Computed values

With r2SCAN+D3(BJ)-ATM, we obtain for an antimony atom occupying a carbon lattice site (Sb_C) in scandium carbide (Sc₄C₃) in I4̄3d (1 out of 12) a substitution energy E_sub of 2.6 eV.
With r2SCAN+D4, we obtain for a bromine atom occupying a selenium lattice site (Br_Se) in CuGa₂AsSe₂ in I4̄m2 (1 out of 10) a substitution energy E_sub of 1.1 eV.
With HSE06 hybrid DFT, we obtain for a nickel atom occupying a cobalt lattice site (Ni_Co) (11-fold site) in calcium cobalt arsenide (CaCo₆As₄) in P6̄m2 (1 out of 18) (remark: doubtful: the cells may differ in a second way, such as a distortion that only some of them made, so their differences needn't come from the stated change) a substitution energy E_sub of -0.7 eV.
Calculations on an iridium atom occupying a scandium lattice site (Ir_Sc) (site 1 of 2) in yttrium scandium oxide (Y₃ScO₆) in R3̄ (1 out of 4) with PET-OMat-S+D3(BJ) (machine-learned potential) yield a substitution energy E_sub of 7.8 eV.